Hf at the Σ7 (21-30)[0001] symmetric tilt grain boundary in hcp Ru (substituting for Ru 0.8 Å from the boundary plane, one solute atom per 0.61 nm²) was studied in r²SCAN (remark: this method missed its lab check), where its E_seg vs. substitutional solute in bulk Ru (E_seg < 0: segregation favored) equals -0.81 eV.